Computed values

* wolframite nickel tungstate, +3% [100] uniaxial strain: DFT (r2SCAN) (remark: not the ground state) longest O–X distance (X = first-shell neighbor) 2.121 angstrom, mean transverse strain ε_trans -0.880 %
* ordered Ge0.25Si0.75O2 (Cmmm): DFT-PBEsol longest O–X distance (X = first-shell neighbor) 1.896 angstrom
* ordered Sn0.5Ge0.5O2 (Cmmm), (001) in-plane biaxial strain of +0.75%: DFT-PBEsol longest O–X distance (X = first-shell neighbor) 2.098 angstrom, lattice strain perpendicular to the (001) planes -0.509 %
* BaPbO2 (Pma2), +1% [100] uniaxial strain: rev-vdW-DF2 longest O–X distance (X = first-shell neighbor) 2.247 angstrom, mean transverse strain ε_trans -0.275 %
* ordered W0.5Mo0.5O3 (Pmma), (100) in-plane biaxial strain of -1%: DFT-PBE longest O–X distance (X = first-shell neighbor) 1.913 angstrom, lattice strain perpendicular to the (100) planes 0.125 %
* GeZr2O6 (C2), +1.5% [001] uniaxial strain: DFT-PBE longest O–X distance (X = first-shell neighbor) 1.966 angstrom
* Mg2ZnO3 (Pmmm): DFT-PBEsol longest O–X distance (X = first-shell neighbor) 2.134 angstrom
* tantalum pentoxide (Cmmm), +1.5% [001] uniaxial strain: DFT-PBE longest O–X distance (X = first-shell neighbor) 2.222 angstrom, mean transverse strain ε_trans -0.097 %
* ordered Si0.5Ge0.5O2 (Cmmm), (001) in-plane biaxial strain of -1.5%: DFT-PBEsol longest O–X distance (X = first-shell neighbor) 1.889 angstrom, lattice strain perpendicular to the (001) planes 0.915 %
* barium titanate (Amm2), -1.5% [010] uniaxial strain: DFT-PBEsol longest O–X distance (X = first-shell neighbor) 1.997 angstrom, mean transverse strain ε_trans 0.207 %
* orthorhombic perovskite SRO: DFT-PBEsol longest O–X distance (X = first-shell neighbor) 1.982 angstrom
* HfSnO4 (Cmmm): DFT-PBE longest O–X distance (X = first-shell neighbor) 2.102 angstrom
* GaAlO3 (P2_1), +0.75% [100] uniaxial strain: DFT-PBEsol longest O–X distance (X = first-shell neighbor) 1.899 angstrom, mean transverse strain ε_trans -0.159 %
* ordered Ba0.5Sr0.5TaO3 (Amm2), +0.8% [100] uniaxial strain: DFT-PBE longest O–X distance (X = first-shell neighbor) 2.113 angstrom, mean transverse strain ε_trans -0.251 %
* monoclinic hafnium oxide (P2_1/c), (001) in-plane biaxial strain of -1.5%: DFT (r2SCAN) longest O–X distance (X = first-shell neighbor) 2.258 angstrom, lattice strain perpendicular to the (001) planes 1.526 %
* Cd3In2GeO8 (Cm), -3% [100] uniaxial strain: DFT (LDA) longest O–X distance (X = first-shell neighbor) 2.218 angstrom, mean transverse strain ε_trans 1.224 %
* ordered Zr0.5Ti0.5O2 (Pmn2_1): DFT-PBEsol longest O–X distance (X = first-shell neighbor) 2.109 angstrom
* Ba3ZrTi2O9 (Cmmm), -3% uniaxial strain along [100]: DFT-PBE longest O–X distance (X = first-shell neighbor) 2.099 angstrom, mean transverse strain ε_trans 0.746 %
* CaFeOS (Cmc2_1), (001) in-plane biaxial strain of -1.5%: DFT-PBE longest O–X distance (X = first-shell neighbor) 1.884 angstrom, lattice strain perpendicular to the (001) planes 1.710 %
* TiIr3O8 (C2/m), +1.2% [010] uniaxial strain: DFT-PBEsol longest O–X distance (X = first-shell neighbor) 2.018 angstrom, mean transverse strain ε_trans -0.469 %
* ordered Ca0.5Sr0.5TiO3 (Pmm2), (001) in-plane biaxial strain of -1.5%: DFT-PBE longest O–X distance (X = first-shell neighbor) 1.952 angstrom, lattice strain perpendicular to the (001) planes 4.843 %
* Pb4HfZrSn2O12 (Amm2), -1% biaxial strain in the (100) plane: DFT-PBEsol longest O–X distance (X = first-shell neighbor) 2.170 angstrom, lattice strain perpendicular to the (100) planes 0.644 %
* Ge3HfO8 (Immm): DFT-PBEsol longest O–X distance (X = first-shell neighbor) 2.039 angstrom
* orthorhombic strontium zirconate (Pnma): DFT-PBEsol longest O–X distance (X = first-shell neighbor) 2.097 angstrom